Simulation summary

We ran PBEsol ΔSCF on r2SCAN geometries on interstitial C next to interstitial O in 4H-SiC (P63mc) (4H polytype, charge -2, on the C site with 4 Si at 1.88 to 1.90 Å, atom: Si with 1 O at 1.86 Å and 5 C at 1.86 to 2.36 Å, 1.9 Å from the defect) (remark: such values missed their lab check; the frozen core may make Si's shifts 10 to 20% too large) and found that its core-level Si 2p binding-energy shift (relative to the same site in the perfect crystal) is -1.00 eV and its core-level Si 2p binding-energy shift (relative to the mean over Si's sites in the perfect crystal) is -0.98 eV. We ran PBEsol ΔSCF on r2SCAN geometries on Be on B's site next to Si on B's site in h-BN (P63/mmc) (at the measured lattice, charge 0, atom: Si with 4 N at 1.62 to 2.01 Å, part of the defect) (remark: such values missed their lab check; the frozen core may make Si's shifts 10 to 20% too large) and found that its core-level Si 2p binding-energy shift (relative to Si on B's site at charge +1) is -1.20 eV. When a Si atom (bonded to 3 O at 1.61 to 1.62 Å and 1 N at 1.69 Å; bonded to the added N; 5.2 Å into the amorphous SiO2 from the other interface) at an O vacancy with added NH (charge 0; 6.3 Å into the amorphous SiO2 from the interface) in a stack of a-SiO2/a-InGaZnO4 stack (model 2) is calculated with r2SCAN ΔSCF on HSE06 geometries (remark: atoms' shifts narrowly missed their lab check; one small model of the interface; the frozen core made Si's shifts 12% too large in test molecules), the core-level Si 2p binding-energy shift (relative to the same atom without the defect) is -0.42 eV. We ran PBEsol ΔSCF on HSE06 geometries on a Si atom (bonded to 3 Si at 2.34 to 2.43 Å; 2.1 Å from the defect's centre; 7.6 Å into the Si0.75Ge0.25 from the other interface) at a Si vacancy (charge -2; 7.6 Å into the Si0.75Ge0.25 from the interface) in a stack of coherent Si0.75Ge0.25/Si(001) heterostructure with Si0.75Ge0.25 strained to the substrate (remark: atoms' shifts narrowly missed their lab check; one small model of the interface; the frozen core made Si's shifts 12% too large in test molecules) and found that its core-level Si 2p binding-energy shift (relative to the mean line inside the Si0.75Ge0.25 without the defect) is -0.77 eV, its initial-state part of the Si 2p shift (relative to the mean line inside the Si0.75Ge0.25 without the defect) is -0.58 eV and its final-state (screening) part of the Si 2p shift (relative to the mean line inside the Si0.75Ge0.25 without the defect) is -0.19 eV. We ran r2SCAN ΔSCF on HSE06 geometries on a Si atom (bonded to 4 O at 1.58 to 1.77 Å; 2.4 Å from the defect's centre; 5.3 Å into the amorphous SiO2 from the other interface) at interstitial H (charge +1; 5.7 Å into the amorphous SiO2 from the interface) in a stack of amorphous HfO2 on amorphous SiO2 (remark: atoms' shifts narrowly missed their lab check; one small model of the interface; the frozen core made Si's shifts 12% too large in test molecules) and found that its core-level Si 2p binding-energy shift (relative to the mean line inside the amorphous SiO2 without the defect) is 1.68 eV. When a Si atom (bonded to 2 O at 1.61 to 1.64 Å, 1 N at 1.70 Å and 1 Si at 2.42 Å; 1.3 Å from the defect's centre; 0.1 Å into the amorphous Si3N4 from the interface) at an O vacancy (charge -1; spin moment 1 μB; 0.3 Å into the amorphous Si3N4 from the interface) in a stack of SiO2 on Si3N4 is calculated with HSE06 ΔSCF (remark: atoms' shifts narrowly missed their lab check; one small model of the interface; the mean of any spin-split line; the carrier is trapped on other atoms nearby; the frozen core made Si's shifts 12% too large in test molecules), the core-level Si 2p binding-energy shift (relative to the same atom without the defect) is -1.49 eV. When a Si atom (bonded to 4 O at 1.58 to 1.81 Å; 2.4 Å from the defect's centre; 4.5 Å into the amorphous SiO2 from the interface) at an O vacancy (charge +2; 2.9 Å into the amorphous SiO2 from the interface) in a stack of amorphous Al2O3/amorphous SiO2 heterostructure is calculated with HSE06 ΔSCF (remark: atoms' shifts narrowly missed their lab check; one small model of the interface; the frozen core made Si's shifts 12% too large in test molecules), the core-level Si 2p binding-energy shift (relative to the mean line inside the amorphous SiO2 without the defect) is 2.65 eV. We ran r2SCAN ΔSCF on HSE06 geometries on a Si atom (bonded to 2 Si at 2.33 to 2.34 Å, 1 Al at 2.37 Å and 1 Ge at 2.44 Å; bonded to the added Al; 1.7 Å into the Si0.75Ge0.25 from the Si0.75Ge0.25/SiO2 interface at the channel's upper face) at a Si dangling bond (backed by one Ge, one O and one Si) with Al in place of the Si (charge 0; 0.7 Å into the Si0.75Ge0.25 from the Si0.75Ge0.25/SiO2 interface at the channel's upper face) in a stack of HfO2/SiO2 on Si0.75Ge0.25(001) strained to Si (remark: atoms' shifts narrowly missed their lab check; one small model of the interface; the alloy is an ordered stand-in; the frozen core made Si's shifts 12% too large in test molecules) and found that its core-level Si 2p binding-energy shift (relative to the mean line inside the Si0.75Ge0.25 without the defect) is -0.42 eV. We ran PBEsol ΔSCF on r2SCAN geometries on a Pt_{Si} center in beta-silicon nitride (charge -2, atom: Si with 4 N at 1.69 to 1.80 Å and 1 Pt at 2.42 Å, 2.4 Å from the defect) (remark: such values missed their lab check; the ground state's spin is unsure; the frozen core may make Si's shifts 10 to 20% too large) and found that its core-level Si 2p binding-energy shift (relative to the perfect crystal) is -1.58 eV. We ran r2SCAN ΔSCF on HSE06 geometries on a Si atom (bonded to 3 O at 1.61 to 1.63 Å and 1 Si at 2.35 Å; 1.3 Å from the defect's centre; 4.8 Å into the amorphous SiO2 from the interface) at an O vacancy (charge 0; 4.4 Å into the amorphous SiO2 from the interface) in a stack of SiO2/4H-SiC(11-20) (remark: atoms' shifts narrowly missed their lab check; one small model of the interface; the frozen core made Si's shifts 12% too large in test molecules) and found that its core-level Si 2p binding-energy shift (relative to the same atom without the defect) is -0.52 eV. We ran HSE06 ΔSCF on a Si atom (bonded to 1 O at 1.68 Å, 2 Si at 2.39 to 2.48 Å and 1 Ge at 2.47 Å; 1.3 Å from the defect's centre; 0.3 Å into the Si0.5Ge0.5 from the Si0.5Ge0.5/SiO2 interface at the channel's upper face) at an O vacancy (charge 0; 0.1 Å into the amorphous SiO2 from the Si0.5Ge0.5/SiO2 interface at the channel's upper face) in a stack of HfO2/SiO2 on Si0.5Ge0.5(001) strained to Si (remark: atoms' shifts narrowly missed their lab check; one small model of the interface; the alloy is an ordered stand-in; the frozen core made Si's shifts 12% too large in test molecules) and found that its core-level Si 2p binding-energy shift (relative to the mean line inside the Si0.5Ge0.5 without the defect) is 1.30 eV. When a Si atom (bonded to 4 N at 1.70 to 1.78 Å; 3.4 Å from the defect's centre; 3.2 Å into the amorphous Si3N4 from the interface at the N face (000-1) of Al0.25Ga0.75N) at an N vacancy (charge +1; 4.0 Å into the amorphous Si3N4 from the interface at the N face (000-1) of Al0.25Ga0.75N) in a stack of Si3N4 on polar Al0.25Ga0.75N surfaces is calculated with r2SCAN ΔSCF on HSE06 geometries (remark: atoms' shifts narrowly missed their lab check; one small model of the interface; the frozen core made Si's shifts 12% too large in test molecules), the core-level Si 2p binding-energy shift (relative to the mean line inside the amorphous Si3N4 without the defect) is 0.38 eV. We ran HSE06 ΔSCF on a Si atom (bonded to 1 H at 1.45 Å and 3 O at 1.61 to 1.71 Å; bonded to the added H; 1.2 Å into the amorphous SiO2 from the SiO2/Hf0.5Zr0.5O2 interface nearest the channel's lower face) at interstitial H (charge -1; 2.2 Å into the amorphous SiO2 from the SiO2/Hf0.5Zr0.5O2 interface nearest the channel's lower face) in a stack of Hf0.5Zr0.5O2/SiO2 bilayer on (001) silicon (remark: atoms' shifts narrowly missed their lab check; one small model of the interface; the frozen core made Si's shifts 12% too large in test molecules) and found that its core-level Si 2p binding-energy shift (relative to the same atom without the defect) is -1.16 eV. We ran HSE06 ΔSCF on a Si atom (bonded to 1 N at 1.75 Å, 1 S at 2.16 Å and 2 Si at 2.34 to 2.36 Å; bonded to the added S; 1.2 Å into the Si from the interface) at a regular Si-Si bond with added S (charge 0; 0.9 Å into the Si from the interface) in a stack of nitrided SiO2/Si(001) (remark: atoms' shifts narrowly missed their lab check; one small model of the interface; the frozen core made Si's shifts 12% too large in test molecules) and found that its core-level Si 2p binding-energy shift (relative to the mean line inside the Si without the defect) is 1.20 eV. We ran r2SCAN ΔSCF on HSE06 geometries on a Si atom (bonded to 3 O at 1.59 to 1.85 Å and 1 Ga at 2.51 Å; 1.8 Å from the defect's centre; 0.9 Å into the amorphous SiO2 from the interface) at an N vacancy (charge +1; 0.6 Å into the GaN from the interface) in a stack of SiO2 on (1-100)-oriented GaN (remark: atoms' shifts narrowly missed their lab check; one small model of the interface; atoms move off their sites; the frozen core made Si's shifts 12% too large in test molecules) and found that its core-level Si 2p binding-energy shift (relative to the mean line inside the amorphous SiO2 without the defect) is -0.08 eV. We ran r2SCAN ΔSCF on HSE06 geometries on a Si atom (bonded to 4 Si at 2.35 to 2.42 Å; 1.3 Å from the defect's centre; 0.5 Å into the Si0.75Ge0.25 from the interface) at an O vacancy (charge 0; 0.6 Å into the amorphous SiO2 from the interface) in a stack of SiO2/Si0.75Ge0.25(110) strained to Si (remark: atoms' shifts narrowly missed their lab check; one small model of the interface; the frozen core made Si's shifts 12% too large in test molecules) and found that its core-level Si 2p binding-energy shift (relative to the mean line inside the Si0.75Ge0.25 without the defect) is 0.02 eV. We ran PBEsol ΔSCF on HSE06 geometries on a Si atom (bonded to 2 N at 1.76 to 1.79 Å and 2 Si at 2.32 to 2.52 Å; 1.1 Å from the defect's centre; 2.4 Å into the amorphous Si3N4 from the interface) at an N vacancy (charge -1; 2.2 Å into the amorphous Si3N4 from the interface) in a stack of Si(111)–Si3N4 interface (remark: atoms' shifts narrowly missed their lab check; one small model of the interface; the frozen core made Si's shifts 12% too large in test molecules; includes this model's interface dipole) and found that its core-level Si 2p binding-energy shift (relative to the mean line inside the Si without the defect) is 1.09 eV, its initial-state part of the Si 2p shift (relative to the mean line inside the Si without the defect) is 0.37 eV and its final-state (screening) part of the Si 2p shift (relative to the mean line inside the Si without the defect) is 0.72 eV. When a Si atom (bonded to 3 O at 1.61 to 1.65 Å and 1 Si at 2.58 Å; 1.4 Å from the defect's centre; 3.4 Å into the amorphous SiO2 from the interface) at an O vacancy (charge 0; 3.1 Å into the amorphous SiO2 from the interface) in a stack of amorphous ZrO2/amorphous SiO2 heterostructure is calculated with PBEsol ΔSCF on HSE06 geometries (remark: atoms' shifts narrowly missed their lab check; one small model of the interface; the frozen core made Si's shifts 12% too large in test molecules), the core-level Si 2p binding-energy shift (relative to the same atom without the defect) is -0.57 eV, the initial-state part of the Si 2p shift (relative to the same atom without the defect) is 0.04 eV and the final-state (screening) part of the Si 2p shift (relative to the same atom without the defect) is -0.61 eV. We ran PBEsol ΔSCF on HSE06 geometries on a Si atom (bonded to 3 O at 1.60 to 1.75 Å and 1 Hf at 2.96 Å; 1.3 Å from the defect's centre; 0.2 Å into the amorphous SiO2 from the interface) at an O vacancy (charge 0; 0.4 Å into the orthorhombic Hf0.5Zr0.5O2 from the interface) in a stack of o-Hf0.5Zr0.5O2(100) on a-SiO2 (remark: atoms' shifts narrowly missed their lab check; one small model of the interface; the alloy is an ordered stand-in; the frozen core made Si's shifts 12% too large in test molecules) and found that its core-level Si 2p binding-energy shift (relative to the mean line inside the amorphous SiO2 without the defect) is -1.25 eV, its initial-state part of the Si 2p shift (relative to the mean line inside the amorphous SiO2 without the defect) is -0.23 eV and its final-state (screening) part of the Si 2p shift (relative to the mean line inside the amorphous SiO2 without the defect) is -1.02 eV.